cubic ZnCu7 (Fm-3m); hybrid DFT (HSE06) (remark: doubtful: it includes the strain energy of another functional's geometry); heat of formation: -0.03 eV atom⁻¹
tetragonal Ti5Co4Al (P4/mmm); r2SCAN+rVV10; magnetic moment: 0.47 μB per atom
trigonal Gd2CN2O2 (P-3m1), (0001) biaxial strain, ε = +1.6%; DFT (r2SCAN); highest spin moment of any atom: 6.754 μB; E_strain: 4.155 meV per atom; average in-plane normal stress (+ tensile, − compressive): 3.105 GPa
rhombohedral GaBAs2 (R3m); BEEF-vdW; average volume per atom: 18.9 Å3/atom